Computed values

crystal & case & theory & remark & result \\
\hline
gaseous AlCl(NMe2)2⁺ & doublet, cation of: chlorobis(dimethylamido)aluminium & ωB97X-D3(BJ) & - & vibrational zero-point energy 4.532 eV \\
HfO$_{2}$/SiO$_{2}$ bilayer on (001) silicon & Si atom (bonded to 1 H at 1.55 Å, 2 O at 1.71 to 1.73 Å and 2 Si at 2.36 to 2.43 Å; bonded to the added H; 0.3 Å into the Si from the Si/SiO2 interface at the channel's upper face) at interstitial H (charge -1; 0.4 Å into the Si from the Si/SiO2 interface at the channel's upper face) in a stack & r2SCAN ΔSCF on HSE06 geometries & atoms' shifts narrowly missed their lab check; one small model of the interface; the frozen core made Si's shifts 12% too large in test molecules & ΔBE(Si 2p) vs. the interior mean of defect-free Si 0.91 eV \\